First-principles data

With DFT-PBEsol, we obtain for triclinic Mg7ReP4N12 in P1, triclinic (two dopants in close proximity) a computed HOMO-LUMO gap of 0.364 eV.
With EV93, we obtain for Te on the Cu site (site 2 of 2) in orthorhombic BaCu3O4 in Cmmm, orthorhombic (1 of 12 replaced) a computed HOMO-LUMO gap of 0.000 eV.
With DD-r²SCANH, we obtain for Cr on the Zr site in zircon (ZrSiO4) (1 of 6 replaced) a computed HOMO-LUMO gap of 2.108 eV, a total spin magnetic moment of the cell of 2 Bohr magnetons and a maximum local spin moment of 2.335 Bohr magnetons.
With LC-ωPBE, we obtain for a neutral Mn vacancy (9-fold site) in Ca2Mn2O2SSe in P1 (32-atom cell) a computed HOMO-LUMO gap of 6.117 eV, a total spin magnetic moment of the cell of 3 Bohr magnetons and a maximum local spin moment of 4.141 Bohr magnetons.
Calculations on rhombohedral In3GaAsSb3 in R3m, rhombohedral with hybrid DFT (HSE06) yield a computed HOMO-LUMO gap of 0.000 eV.
With DFT (r2SCAN), we obtain for As on the Sb site (next to 4 Ga) in orthorhombic InGa3Sb4 in Pmm2, orthorhombic (1 of 16 replaced) a computed HOMO-LUMO gap of 0.116 eV.
With DFT (LDA), we obtain for Si substituting for Ga (site 2 of 3) in Ga3Al5Sb8 in R3m (11.1% Si) a computed HOMO-LUMO gap of 0.000 eV.
Calculations on Pb on the Al site in high-temperature hexagonal BaAl2O4 (doped with 25% lead) with DD-r²SCANH yield a computed HOMO-LUMO gap of 2.722 eV, a total spin magnetic moment of the cell of 1 Bohr magnetons and a maximum local spin moment of 0.228 Bohr magnetons.
Calculations on Se on the S site (site 4 of 5) in triclinic Ge4Sb4S5Te5 in P1, triclinic (1 of 10 replaced) with sX-LDA (remark: doubtful: the k-points may have missed a band edge, or a crossing of bands) yield a computed HOMO-LUMO gap of 0.034 eV.
With hybrid DFT (HSE06), we obtain for Sb on the Sn site (site 2 of 2) in orthorhombic CaSn4Se5 in Immm, orthorhombic (1 of 12 replaced) a computed HOMO-LUMO gap of 0.000 eV.
Calculations on Al on the Ti site in a sheet of ZrTi3Se8 (1 of 9 replaced) with DFT (LDA) yield a computed HOMO-LUMO gap of 0.000 eV.
With hybrid DFT (HSE06), we obtain for a neutral Pb-on-S antisite defect in trigonal MgPb2S2Se in P-3m1, trigonal (24-atom supercell) (remark: doubtful: the moment doesn't fit the electron count, so bands are partly filled on this k-mesh) a computed HOMO-LUMO gap of 0.000 eV, a total spin magnetic moment of the cell of 1.768 Bohr magnetons and a maximum local spin moment of 0.394 Bohr magnetons.
Calculations on kawazulite (Bi2Te2Se) with rVV10 yield a computed HOMO-LUMO gap of 0.101 eV.
With DFT (r2SCAN), we obtain for O on the P site (site 4 of 7) in rhombohedral In4Al3P7 in R3m, rhombohedral (1 of 21 replaced) (remark: doubtful: the moment doesn't fit the electron count, so bands are partly filled on this k-mesh) a computed HOMO-LUMO gap of 0.000 eV.
With LC-ωPBE, we obtain for a neutral Ga vacancy in Ga2Al3N5 in I-4m2 (50-atom cell) a computed HOMO-LUMO gap of 5.328 eV, a total spin magnetic moment of the cell of 3 Bohr magnetons and a maximum local spin moment of 0.676 Bohr magnetons.
With DFT (LDA), we obtain for a neutral Zn interstitial in trigonal MgZn5S5Te in P3m1, trigonal (48-atom supercell) a computed HOMO-LUMO gap of 0.184 eV.
Calculations on rhombohedral Hg2Zn2Se3Te in R3m, rhombohedral with hybrid DFT (HSE06) yield a computed HOMO-LUMO gap of 0.031 eV.
With DFT (LDA), we obtain for a neutral Bi interstitial in triclinic Bi5SbSe2Te7 in P1, triclinic (30-atom supercell) a computed HOMO-LUMO gap of 0.000 eV.
With optB88-vdW, we obtain for a neutral Ga interstitial in GaAl5N4P2 in P3m1 (36-atom cell) a computed HOMO-LUMO gap of 0.000 eV.
Calculations on Cu on the Ni site in monoclinic Li2NiO3 in C2/m, monoclinic (1 of 8 replaced) with r²SCAN+rVV10 yield a computed HOMO-LUMO gap of 0.363 eV.
Calculations on Pb on the Sn site in monoclinic Ag2SnSe3 in Cm, monoclinic (1 of 6 replaced) with DFT (r2SCAN) yield a computed HOMO-LUMO gap of 0.081 eV.
Calculations on a neutral H interstitial in K2GeCl6 in I4/m (36-atom cell) with r²SCANh yield a computed HOMO-LUMO gap of 0.907 eV, a total spin magnetic moment of the cell of 1 Bohr magnetons and a maximum local spin moment of 0.262 Bohr magnetons.
Calculations on triclinic Cs3Li3Fe3AsS5 in P1, triclinic (dopant pair: middle) with hybrid DFT (HSE06) yield a computed HOMO-LUMO gap of 0.990 eV, a total spin magnetic moment of the cell of 26 Bohr magnetons and a maximum local spin moment of 3.642 Bohr magnetons.
With hybrid DFT (HSE06), we obtain for monoclinic In8MgSe7 in Cm, monoclinic (dopant pair: middle) a computed HOMO-LUMO gap of 0.000 eV.
Calculations on N substituting for O in CsK4CuO2Se in P4/mmm (1 in 8) with HSE06+SOC yield a computed HOMO-LUMO gap of 1.527 eV, a total spin magnetic moment of the cell of 1 Bohr magnetons, a maximum local spin moment of 0.466 Bohr magnetons and a largest orbital moment magnitude on any atom of 0.297 Bohr magnetons.
With DD-PBE0, we obtain for a neutral Ti-site vacancy in monoclinic TiAl2Cl8 in C2/c, monoclinic (44-atom supercell) a computed HOMO-LUMO gap of 2.017 eV, a total spin magnetic moment of the cell of 4 Bohr magnetons and a maximum local spin moment of 1.641 Bohr magnetons.
Calculations on a neutral In vacancy (site 4 of 4) in In7As5Sb2 in I-4m2 (28-atom cell) with r²SCAN+rVV10 yield a computed HOMO-LUMO gap of 0.000 eV.
Calculations on a neutral Y-on-Sc antisite in YScO2 in R-3m (28-atom cell) with DFT (LDA) yield a computed HOMO-LUMO gap of 0.000 eV.
Calculations on Fe substituting for Ga in In3GaAs3Sb in R3m (1 in 4) with B3LYP (remark: doubtful: the moment doesn't fit the electron count, so bands are partly filled on this k-mesh) yield a computed HOMO-LUMO gap of 0.000 eV, a total spin magnetic moment of the cell of 4.75 Bohr magnetons and a maximum local spin moment of 3.647 Bohr magnetons.
With DFT-PBEsol, we obtain for a neutral O interstitial in rhombohedral NaScBi2O6 in R3, rhombohedral (30-atom supercell) a computed HOMO-LUMO gap of 0.773 eV.
Calculations on Pd substituting for Si in chalcopyrite CdSiAs2 in I-42d (1 in 8) with DFT (LDA) yield a computed HOMO-LUMO gap of 0.000 eV.
Calculations on Ga on the Cd site in monoclinic K2CdAsH in P2_1/m, monoclinic (1 of 8 replaced) with hybrid DFT (HSE06) yield a computed HOMO-LUMO gap of 0.000 eV.